Computed values

r2SCAN meta-GGA predicts that rhombohedral Th2Fe7 [R-3m] has an energy of formation of 0.04 eV per atom.

r2SCAN meta-GGA predicts that pyrite-type OsS2 [Pa-3] has an energy of formation of -0.50 eV per atom. Experiment gives it a formation enthalpy of -35 kcal/mol (298 K).

r2SCAN meta-GGA gives Cu$_{2}$CoO$_{4}$ [Fd-3m] an energy of formation of -0.85 eV per atom.

r2SCAN meta-GGA predicts that La$_{3}$YO$_{6}$ [Cm] has an energy of formation of -3.71 eV per atom.

r2SCAN meta-GGA gives La$_{2}$InN [Cmcm] an energy of formation of -1.07 eV per atom.

r2SCAN meta-GGA gives orthorhombic Sb$_{2}$O$_{3}$ [Pccn] an energy of formation of -1.40 eV per atom. Experimentally, it has a formation enthalpy of -1417 kJ/mol for Sb4O6 (orthorhombic, single crystal, 298 K).

HSE06 hybrid DFT predicts that Ag$_{2}$ZnSnTe$_{4}$ [I-4] has an energy of formation of -0.34 eV per atom.

r2SCAN+rVV10 gives Te$_{2}$O$_{3}$F$_{2}$ [P-1] an energy of formation of -1.57 eV per atom.

r2SCAN meta-GGA predicts that LaAgZnAs$_{2}$ [P2$_{1}$/m] has an energy of formation of -0.85 eV per atom.

r2SCAN+rVV10 gives Hg$_{2}$GeSe$_{4}$ [I-4] an energy of formation of -0.29 eV per atom.

r2SCAN meta-GGA predicts that Co$_{13}$Ni$_{3}$ [Amm2] has an energy of formation of 0.01 eV per atom.

r2SCAN meta-GGA predicts that Ba$_{2}$CoNi$_{4}$Si$_{4}$ [C2/m] has an energy of formation of -0.51 eV per atom.

r2SCAN meta-GGA gives SrCu$_{2}$CdSn [Cm] (no spin) an energy of formation of -0.25 eV per atom.

r2SCAN meta-GGA predicts that ZrPt$_{2}$Cu [P4/mmm] has an energy of formation of -0.74 eV per atom.

r2SCAN meta-GGA gives Ti$_{4}$H$_{9}$ [I4/mmm] an energy of formation of -0.46 eV per atom.

r2SCAN+U+rVV10 gives NaCu$_{3}$F$_{7}$ [C2/c] an energy of formation of -2.09 eV per atom.